First-principles data

compound	case	theory	remark	result
H at an interstitial site in low-density amorphous InGaZnO4, ρ = 4.75 g cm⁻³	sample #2 (168 atoms), Fermi level at the CBM, relative to ½H2	DFT-HSE06	a learned potential made the glass; the activation energy is too high, to judge by measurements	lowest formation energy plus long-range migration barrier (charge +1) 0.73 eV
V_O defect in amorphous In-Ga-Zn oxide, In/Ga/Zn = 3/1/1	sample #4 (168 atoms), Fermi level at the CBM, relative to ½O2	HISS	a learned potential made the glass; not checked against measurements; the highest saddle's energy is only estimated	lowest formation energy plus long-range migration barrier (charge +2) 4.11 eV
H interstitial in amorphous In-Ga-O (In:Ga = 2:1)	sample #3 (180 atoms), Fermi level at the CBM, relative to ½H2	HISS	a learned potential made the glass; the activation energy is too high, to judge by measurements	lowest formation energy plus long-range migration barrier (charge +1) 0.39 eV
H interstitial in amorphous In-Ga-O (In:Ga = 3:1)	sample #4 (180 atoms), Fermi level at the CBM, relative to ½H2	HISS	a learned potential made the glass; the activation energy is too high, to judge by measurements; the highest saddle's energy is only estimated	lowest formation energy plus long-range migration barrier (charge +1) 0.25 eV